{"compound": "BiCoF6Na", "space_group": "P-31c", "method": "r²SCAN+U", "quadrupole coupling size (Bi) [MHz]": 16.7, "highest NQR line (Bi) [MHz]": 2.78, "field gradient Vzz (Co) [×10²¹ V/m²]": 9.86, "field gradient's asymmetry (Co)": 0.00, "quadrupole coupling size (Co) [MHz]": 100, "highest NQR line (Co) [MHz]": 21.5}
{"compound": "Cu2AsTe4", "space_group": "P-42m", "method": "r²SCAN+rVV10", "quadrupole coupling size (As) [MHz]": 19.4, "highest NQR line (As) [MHz]": 9.69, "field gradient Vzz (Te) [×10²¹ V/m²]": 58.2, "field gradient's asymmetry (Te)": 0.01}
{"compound": "CaEuFeNbO6", "space_group": "F-43m", "method": "r²SCAN+U", "quadrupole coupling size (O) [MHz]": 0.219, "highest NQR line (O) [MHz]": 0.065}
{"compound": "SrCl2·6H2O", "space_group": "P321", "method": "r²SCAN+rVV10", "quadrupole coupling size (Cl) [MHz]": 4.69, "highest NQR line (Cl) [MHz]": 2.35}
{"compound": "HgC4N2H4Br2", "space_group": "C2/m", "method": "r²SCAN+rVV10", "quadrupole coupling size (Br) [MHz]": 144, "highest NQR line (Br) [MHz]": 72.7}
{"compound": "Al5CoCuLa", "space_group": "Imm2", "method": "r2SCAN", "quadrupole coupling size (Co) [MHz]": 20.4, "highest NQR line (Co) [MHz]": 4.16, "field gradient Vzz (Cu) [×10²¹ V/m²]": 1.40, "field gradient's asymmetry (Cu)": 0.43, "quadrupole coupling size (Cu) [MHz]": 7.43, "highest NQR line (Cu) [MHz]": 3.83}
{"compound": "KO12Pu3Rb2", "space_group": "R-3m", "method": "r²SCAN+U", "quadrupole coupling size (K) [MHz]": 0.308, "highest NQR line (K) [MHz]": 0.154}
{"compound": "Au5Ga2La", "space_group": "Immm", "method": "r2SCAN", "quadrupole coupling size (Ga) [MHz]": 29.0, "highest NQR line (Ga) [MHz]": 14.9}
{"compound": "AgCs2LiSe2", "space_group": "Ibam", "method": "r²SCAN+rVV10", "quadrupole coupling size (Li) [MHz]": 0.055, "highest NQR line (Li) [MHz]": 0.029, "field gradient Vzz (Ag) [×10²¹ V/m²]": 4.23, "field gradient's asymmetry (Ag)": 0.34, "field gradient Vzz (Se) [×10²¹ V/m²]": 8.41, "field gradient's asymmetry (Se)": 0.84}
{"compound": "BaGa4Pt2", "space_group": "Immm", "method": "r2SCAN", "quadrupole coupling size (Ga) [MHz]": 6.52, "highest NQR line (Ga) [MHz]": 3.29}
{"compound": "AlCuSc", "space_group": "Imma", "method": "r2SCAN", "quadrupole coupling size (Cu) [MHz]": 10.1, "highest NQR line (Cu) [MHz]": 5.66, "field gradient Vzz (Al) [×10²¹ V/m²]": 0.79, "field gradient's asymmetry (Al)": 0.14, "quadrupole coupling size (Al) [MHz]": 2.79, "highest NQR line (Al) [MHz]": 0.832}
{"compound": "AsBBa2Pd6", "space_group": "R-3m", "method": "r2SCAN", "quadrupole coupling size (B) [MHz]": 0.351, "highest NQR line (B) [MHz]": 0.175, "field gradient Vzz (As) [×10²¹ V/m²]": 0.64, "field gradient's asymmetry (As)": 0.00, "quadrupole coupling size (As) [MHz]": 4.83, "highest NQR line (As) [MHz]": 2.41}
{"compound": "O3SrZn2", "space_group": "Immm", "method": "r2SCAN", "quadrupole coupling size (Zn) [MHz]": 8.17, "highest NQR line (Zn) [MHz]": 2.29}
{"compound": "Mg2Ru2Sn", "space_group": "P4/mbm", "method": "r2SCAN", "quadrupole coupling size (Ru) [MHz]": 84.4, "highest NQR line (Ru) [MHz]": 25.2, "field gradient Vzz (Sn) [×10²¹ V/m²]": 32.9, "field gradient's asymmetry (Sn)": 0.00}
{"compound": "Ba2In2MgSb4", "space_group": "C2/m", "method": "r²SCAN+rVV10", "quadrupole coupling size (Mg) [MHz]": 2.67, "highest NQR line (Mg) [MHz]": 0.752, "field gradient Vzz (In) [×10²¹ V/m²]": 8.85, "field gradient's asymmetry (In)": 0.64, "quadrupole coupling size (In) [MHz]": 165, "highest NQR line (In) [MHz]": 26.6}
{"compound": "CuGd2Ir2", "space_group": "Immm", "method": "r2SCAN", "quadrupole coupling size (Cu) [MHz]": 34.3, "highest NQR line (Cu) [MHz]": 17.3}